alpha-cristobalite SiO2 (101) surface carrying 4.9 × 10¹⁴ single silanols/cm², band of the torsion of OH bonded to Si (one mode per cell) at the reacting site after the step O-HfCl3* + iPrOH → O-HfCl2(OiPr)* + HCl (earlier: HfCl4 binds at O-H and loses Cl as HCl), 1.6 nm² per periodic cell
functional: rev-vdW-DF2
remark: such values missed their lab check in r2SCAN+rVV10; the product may have lower forms
harmonic wavenumber: 534 cm-1